Fe2O3 (space group Pna21) / r2SCAN+U with independent particles and r2SCAN+U's gap / polarization-dependent absorption edge shift 0.04 eV / ion-clamped dielectric constant within the independent-particle approximation (IPA) 5.92 / optical absorption coefficient α at 589 nm 0.00 per μm / theoretical maximum solar cell efficiency for a film 30 nm thick 5.5 %; vs measured: Fe2O3 (α, R-3c): electronic permittivity = 6.7 (along c, 298 K, infrared-active phonon modes)
CuNb2HSe2S2 (space group Pmma) / r2SCAN with independent particles and HSE06's gap / polarization-dependent absorption edge shift 0.35 eV / ion-clamped dielectric constant within the independent-particle approximation (IPA) 12.11 / theoretical maximum solar cell efficiency for a film 30 nm thick 4.6 % / optical absorption coefficient α at 589 nm 8.52 per μm
tetragonal Na1 Pr1 S2 (space group P4/mmm) / r2SCAN+rVV10 with independent particles and HSE06's gap / polarization-dependent absorption edge shift 0.55 eV / ion-clamped dielectric constant within the independent-particle approximation (IPA) 5.58 / theoretical maximum solar cell efficiency for a film 500 nm thick 5.5 % / optical absorption coefficient α at 589 nm 0.13 per μm
CuAu-ordered Ga2SbAs / r2SCAN with independent particles and HSE06's gap / polarization-dependent absorption edge shift 0.13 eV / ion-clamped dielectric constant within the independent-particle approximation (IPA) 12.29 / theoretical maximum solar cell efficiency for a film 500 nm thick 22.8 % / optical absorption coefficient α at 589 nm 8.35 per μm
rhombohedral O3 Ti1 V1 (space group R-3), gap: own, wavelength: 589, thickness: 500 / r2SCAN+U with independent particles and r2SCAN+U's gap / polarization-dependent absorption edge shift 0.00 eV / optical absorption coefficient α at 589 nm 33.01 per μm / theoretical maximum solar cell efficiency for a film 500 nm thick 23.5 % / ion-clamped dielectric constant within the independent-particle approximation (IPA) 9.43
BaLaMoTcO6 (space group Pc) / r2SCAN+U with independent particles and r2SCAN+U's gap / polarization-dependent absorption edge shift 0.05 eV / ion-clamped dielectric constant within the independent-particle approximation (IPA) 6.54 / optical absorption coefficient α at 589 nm 16.24 per μm / theoretical maximum solar cell efficiency for a film 30 nm thick 11.5 %